We ran GGA-PBEsol on v$_{In}^{0}$ in tetragonal Pt$_4$InP (P4/mmm) (relative to the pure elements, supercell of 24 atoms) and found that its formation energy is 3.8 eV.

We ran GGA-PBEsol on an orthorhombic Cd$_2$ZnSeTe$_2$(100) slab (Cmc2$_1$) (19.8 Å thick film) and found that its ionization potential is 5.3 eV.

When v$_{Cd}^{0}$ (site 4 of 4) in triclinic CdZnTe$_2$ (P1) (relative to the pure elements, supercell of 32 atoms) is calculated with BEEF-vdW (remark: doubtful: it includes the strain energy of another functional's geometry), the formation energy is 2.0 eV.

When Au$_{Sb}^{0}$ in hexagonal Au$_2$Ga$_2$Sb (P6$_3$/mmc) (cell size N$_{atoms}$ = 30) is calculated with GGA-PBEsol, the mean density of states in a window of roughly ±0.4 eV centred on E$_F$ is 0.349 states/eV per atom.

When elpasolite Rb$_2$NaCrF$_6$ is calculated with HISS, the calculated E$_{gap}$ is 7.4 eV.

When the (100) surface of Au8Zn2Sn (C2/m) (7.1 Å film) is calculated with HSE, the calculated E$_{gap}$ is 0.0 eV.

We ran HSE on orthorhombic Ni$_4$TiSi$_3$ (Cmm2) (remark: doubtful: it includes the strain energy of another functional's geometry) and found that its E$_f$ is -0.4 eV atom⁻¹.

We ran r2SCAN-L on Zr$_{W}$ (next to 8 W) in cubic V$_3$W$_5$ (Im$\bar{3}$m) (on 1 of 20 sublattice sites) (remark: doubtful: it includes the strain energy of another functional's geometry) and found that its energy of substitution is 1.5 eV.

We ran r²SCAN on Ga substituting for Zn (site 2 of 3) in BaZn5 (Cmcm) (1 in 20) and found that its energy of substitution is -0.2 eV.

We ran r²SCAN on a hexagonal Sc$_3$IrGa$_5$(10$\bar{1}$0) slab (P$\bar{6}$2m) (11.4 Å thick film) and found that its E$_{surf}$ is 1.6 J m⁻².

We ran HSE06+D3 on triclinic YAsS$_4$ (P$\bar{1}$) and found that its calculated E$_{gap}$ is 2.6 eV.

When orthorhombic Y$_2$Ir$_4$NiGa$_3$ (C222) is calculated with GGA-PBEsol, the mean density of states in a window of roughly ±0.4 eV centred on E$_F$ is 0.656 states/eV per atom.

We ran rev-vdW-DF2 on Y5Pd4In (P4/mmm) (remark: doubtful: it includes the strain energy of another functional's geometry) and found that its E$_f$ is -0.8 eV atom⁻¹.

We ran r²SCAN on SrRh2SiAs (I4mm) and found that its unit-cell parameter a is 4.137 Å, its c lattice constant is 10.79 Å, its mass density is 7.134 g cm⁻³, its mean distance to the closest neighbouring atom is 2.559 Å and its separation of the closest pair of atoms is 2.360 Å.

We ran GGA-PBEsol on monoclinic Ga$_4$AlP$_3$Sb$_2$ (Cm) (remark: without LO-TO splitting) and found that its highest-frequency Γ mode without LO–TO splitting is 419 1/cm.

When Ag$_{Hg}$ in tetragonal Cd$_2$Hg$_2$SeTe$_3$ (P$\bar{4}$m2) (on 1 of 8 sublattice sites) is calculated with r2SCAN+D3(BJ)-ATM (remark: doubtful: it includes the strain energy of another functional's geometry), the energy of substitution is 0.6 eV.

When Be substituting for Cu in chalcopyrite CuGaS2 (I-42d) (1 in 8) is calculated with HSE, the calculated maximum gap around the Fermi energy is 2.038 eV and the calculated energy separation between the highest filled and lowest empty states is 0.000 eV. Measurements on undoped CuGaS2 (I-42d) find a band gap of 2.4 eV.

We ran HSE on K2YScTe8 (P422) and found that its E$_f$ is -1.0 eV atom⁻¹.

When the (10-10) surface of TaN (P-62m) (16.5 Å film) is calculated with WC (remark: doubtful: it includes the strain energy of another functional's geometry), the E$_{surf}$ is 2.9 J m⁻².

When a neutral As vacancy (site 2 of 3) in Al6As5Sb (C222) (24-atom cell) is calculated with vdW-DF-cx, the calculated maximum gap around the Fermi energy is 0.220 eV and the calculated energy separation between the highest filled and lowest empty states is 0.000 eV.

We ran BEEF-vdW on a tetragonal CdSn$_4$Te$_5$(001) slab (I4/mmm) (15.5 Å thick film) (remark: doubtful: it includes the strain energy of another functional's geometry) and found that its E$_{surf}$ is 0.2 J m⁻².

When a monoclinic LaYCrN$_4$(110) slab (P2$_1$/m) (7.6 Å thick film) is calculated with HSE, the EA is 2.0 eV.

We ran TM on v$_{O}^{0}$ (site 12 of 12) in monoclinic CdGa$_5$Al$_5$O$_{16}$ (Cm) (cell size N$_{atoms}$ = 27) and found that its calculated maximum gap around the Fermi energy is 2.103 eV and its calculated energy separation between the highest filled and lowest empty states is 2.103 eV.

We ran vdW-DF3-opt2 on a tetragonal NbW$_2$Mo$_4$(100) slab (I4mm) (7.9 Å thick film) (remark: doubtful: it includes the strain energy of another functional's geometry) and found that its E$_{surf}$ is 3.8 J m⁻².